Calculated properties

## CoPt$_3$ in Pmmm
r2SCAN results
magnetisation: 0.64 T
spin polarisation at Fermi level: -40 %
observed: CoPt3 (Pm-3m): saturation magnetisation = 0.377 T